First-principles data

crystal, symmetry, case, theory, basal-plane ρ_e-ph at 300 K [uOhm cm], phonon-limited electrical resistivity ρ_c at 300 K [uOhm cm], electron-phonon coupling constant λ, electron mean free path (EMFP) at 300 K [nm]
hexagonal La1 Ni1 Zn4, #187, -, r2SCAN, 40.38, 27.54, 0.649, 4.030
trigonal Ni1 Ru2, #164, -, r2SCAN, 14.37, 21.21, 0.768, 3.244
hexagonal N5 W3 Zr2, #187, fixed Ti2W3N5 cell, PBEsol, 23.58, 67.54, 0.348, 7.313
Zr2AlC, P63/mmc, on the lattice of Ta2AlC, PBEsol, 35.33, 70.69, 0.985, 3.474
tetragonal Al1 In2 Zr1, #139, fixed ZrIn2Ga cell, r2SCAN, 10.58, 11.70, 0.203, 17.26
tetragonal Ir1 Pt1 Ti4, #123, -, r2SCAN, 16.13, 29.25, 0.315, 7.258
tetragonal Pd1 Rh2 Zn1, #119, -, r2SCAN, 25.78, 66.40, 0.357, 5.527
hexagonal B2 Hf4 In1 P1, #187, fixed Nb4InB2P cell, r2SCAN, 25.46, 281.1, 0.520, 4.823